Compound; Space group; Theory; Result
K2Y2ZrSe6; C2/m; r2SCAN+rVV10; "elastic constant (C11) 82.9 GPa; elastic constant (C12) 21.4 GPa; elastic constant (C13) 16.2 GPa; elastic constant (C22) 86.6 GPa; elastic constant (C23) 16.6 GPa; elastic constant (C33) 47.4 GPa"
Zr3TiN4; R-3m; r²SCAN; "elastic constant (C11) 471 GPa; elastic constant (C12) 144 GPa; elastic constant (C13) 180 GPa; elastic constant (C33) 447 GPa; elastic constant (C44) 191 GPa; elastic constant (C14) -35.9 GPa"
SnP2; Pa-3; r²SCAN; "elastic constant (C11) 121 GPa; elastic constant (C12) 54.1 GPa; elastic constant (C44) 48.6 GPa"
NiIrSe4; P2/m; r2SCAN+rVV10; elastic constant (C46) -2.6 GPa